Simulation summary

crystal; system; functional; remark; result
bare Ru(0001) slab; "reaction Hf(NMe2)4 → C8H23HfN4* + H* (by C-H scission; Hf(NMe2)4 = tetrakis(dimethylamido)hafnium) at a full inhibitor layer of diethyl disulfide (bound by Et2S2 → 2 C2H5S*; 2.5 per nm²), A = 1.57 nm², P = 10 Pa"; transition-state theory on rev-vdW-DF2//r2SCAN+rVV10; "not checked against measurements; assumes that the H is carried off; the inhibitors move aside, over an unknown barrier; with estimated vibrations"; "log10 of the net rate per site in s⁻¹, ignoring competing reactions (150 °C) -13.4; log10 of the net rate per site in s⁻¹, ignoring competing reactions (250 °C) -12.1; log10 of the net rate per site in s⁻¹, ignoring competing reactions (350 °C) -11.2"
bare Cu(100); reaction HfCp(NMe2)3 → Hf(C5H5)(NMe2)2* + NMe2* (HfCp(NMe2)3 = (cyclopentadienyl)tris(dimethylamido)hafnium), 1.01 nm² cell; optB88-vdW//r2SCAN+rVV10; not checked against measurements; reaction energy (from the separated reactants to the adsorbed products, with the surface annealed) -1.51 eV
H-terminated Si(110) (one H per top-layer Si atom); reaction MoCl5 → MoCl4* + Cl* (opening one of the surface's Si-Si bonds), A = 1.25 nm², P = 10 Pa; transition-state theory on r2SCAN+rVV10; "this method missed its lab check on sticking probabilities; a higher saddle may lie on the way; a spin crossing wasn't calculated; other bonds change too; with estimated vibrations"; "log10 of the prefactor of the reaction from the adsorbed state in s⁻¹ (250 °C) 12.2; log10 of the rate constant of the reaction from the adsorbed state in s⁻¹ (250 °C) -0.5"
clean (100)-oriented TiN surface; "reaction Ru(chd)(CO)3 → C9H7O3Ru* + H* (by C-H scission, on the surface's metal atoms; Ru(chd)(CO)3 = tricarbonyl(1,3-cyclohexadiene)ruthenium) at a full inhibitor layer of aniline (bound by aniline → C6H6N* + ½ H2; 4.5 per nm²), A = 1.78 nm², P = 10 Pa"; transition-state theory on rev-vdW-DF2//r2SCAN+rVV10; "not checked against measurements; from a constrained structure, not a true saddle; the final products' energy is unknown; with estimated vibrations"; "log10 of the net rate per site in s⁻¹, ignoring competing reactions (150 °C) -55.9; log10 of the net rate per site in s⁻¹, ignoring competing reactions (250 °C) -45.6; log10 of the net rate per site in s⁻¹, ignoring competing reactions (350 °C) -38.5"
non-crystalline HfO₂ with 6.7 surface OH groups per square nanometer; "reaction O-H* + GaMe3 → O-GaMe2* + CH4 (GaMe3 = trimethylgallium) at a full inhibitor layer of butanethiol (bound by BuSH + OH* → C4H9S* + H2O; 3.3 per nm²), less one molecule per cell,, A = 1.19 nm², P = 10 Pa"; transition-state theory on rev-vdW-DF2//r2SCAN+rVV10; "not checked against measurements; one patch of a glass that a learned potential made; with estimated vibrations"; "Arrhenius activation energy of the reaction from the adsorbed state (250 °C) 0.86 eV; log10 of the rate constant of the reaction from the adsorbed state in s⁻¹ (250 °C) 4.8; log10 of the reverse rate constant in s⁻¹ (250 °C) 1.9; Arrhenius activation energy of desorption of the gaseous product (250 °C) 0.01 eV; log10 of the rate constant of desorption of the gaseous product in s⁻¹ (250 °C) 12.5; log10 of the reaction probability per collision (250 °C) -6.6"
amorphous WO3 with 4.1 OH per nm² (a model of tungsten's native oxide), carrying the product of O-H* + Ru(EtCp)(dmpd) → O-Ru(EtCp)* + Hdmpd; H2 adsorbed, A = 1.46 nm², P = 10 Pa; transition-state theory on r2SCAN+rVV10; "not checked against measurements; one patch of a glass that a learned potential made; the precursor's own reaction is doubtful"; log10 of the equilibrium fractional coverage by the intact molecule, ignoring reactions (250 °C) -6.6
a-TiO₂ (4.1 OH/nm²) bearing O-Mo(PhEt)(PhEt·H)* formed by O-H* + Mo(PhEt)2 → O-Mo(PhEt)(PhEt·H)*; reaction Mo(PhEt)(PhEt·H)* + H2 → MoH(PhEt)* + PhEt·H2, A = 1.46 nm², P = 10 Pa; transition-state theory on optB88-vdW//r2SCAN+rVV10; "not checked against measurements; a lower path may exist; one patch of a glass that a learned potential made; other bonds change too; the precursor's own reaction is doubtful"; "log10 of the net rate per site in s⁻¹, ignoring competing reactions (150 °C) -9.4; log10 of the net rate per site in s⁻¹, ignoring competing reactions (250 °C) -6.0; log10 of the net rate per site in s⁻¹, ignoring competing reactions (350 °C) -3.9; log10 of the net rate per site in s⁻¹, ignoring competing reactions (450 °C) -2.6"
hydroxylated (-111) surface of monoclinic ZrO₂, with 4.5 bridging OH groups per nm²; "reaction MoCl5 → MoCl4* + Cl* at a full inhibitor layer of ethanol (bound by EtOH + OH* → C2H5O* + H2O; 4.5 per nm²), less one molecule per cell,, 1.33 nm² supercell"; rev-vdW-DF2//r2SCAN+rVV10; "not checked against measurements; in the adsorbed product the ligand only bridges to the surface; other bonds change too"; reaction energy (from the separated reactants to the adsorbed products) -2.37 eV
clean WC(0001) (W-terminated); "reaction RuCp2 → C10H9Ru* + H* (by C-H scission; RuCp2 = bis(cyclopentadienyl)ruthenium), A = 0.88 nm², P = 10 Pa"; transition-state theory on optB88-vdW//r2SCAN+rVV10; "r2SCAN+rVV10 missed its lab check on sticking probabilities; a lower, reacted state exists; the adsorbed molecule has a nearly broken bond; the saddle may be that of another motion"; "Arrhenius activation energy of the reaction from the adsorbed state (250 °C) 0.38 eV; log10 of the rate constant of the reaction from the adsorbed state in s⁻¹ (250 °C) 9.3"
bare W(110) slab; "reaction Si(OH)(OtBu)3 → Si(OtBu)3* + OH* (Si(OH)(OtBu)3 = tris(tert-butoxy)(hydroxy)silane) at a full inhibitor layer of aniline (bound by aniline → C6H6N* + ½ H2; 2.7 per nm²), less one molecule per cell,, 1.48 nm² supercell"; r2SCAN+rVV10; not checked against measurements; reaction energy (from the separated reactants to the adsorbed products) -0.03 eV
a-Si₃N₄ with 4.3 NH₂/nm² and 4.3 NH/nm²; "reaction N-H* + MoCp2H2 → N-MoH(C5H5)2* + H2 (MoCp2H2 = bis(cyclopentadienyl)dihydridomolybdenum) at a full inhibitor layer of acetic acid (bound by AcOH + NH2* → C2H3O2* + NH3; 4.3 per nm²), 1.16 nm² supercell"; rev-vdW-DF2//r2SCAN+rVV10; "not checked against measurements; its edge-sharing tetrahedra may be unusually reactive; one patch of a glass that a learned potential made; the slab has a lower form"; reaction energy (from the separated reactants to the adsorbed products) 1.15 eV
bare Mo(110); "reaction [C4H9S]* + Ta(NtBu)(NMe2)3 → NMe2* + [C4H9S]Ta(NtBu)(NMe2)2 (Ta(NtBu)(NMe2)3 = (tert-butylimido)tris(dimethylamido)tantalum) at a full inhibitor layer of butanethiol (bound by BuSH → C4H9S* + ½ H2; 5.9 per nm²), less one molecule per cell,, 1.54 nm² cell, gas at 10 Pa"; transition-state theory on rev-vdW-DF2//r2SCAN+rVV10; "not checked against measurements; a structure isn't fully relaxed; a surface atom is drawn up, over an unknown barrier; from a constrained structure, not a true saddle; its electronic state is in doubt; with estimated vibrations"; log10 of the rate constant of the reaction from the adsorbed state in s⁻¹ (250 °C) -54.6